Al_Ga with an additional F near the a-SiO2/a-InGaZnO4 interface, model 2, within non-crystalline InGaZnO4, 2.3 Å from interface no. 1 by HSE06 (remark: one site in one model; the passivant doesn't stay bonded at the defect; not checked against measurements) => binding energy (positive if bound) relative to interstitial F 7.0 Å into the amorphous InGaZnO4, Fermi level at mid-gap of amorphous InGaZnO4 0.48 eV, binding energy versus interstitial F 7.0 Å into amorphous InGaZnO4, positive if bound, n-type limit with E_F at the a-InGaZnO4 CBM 0.48 eV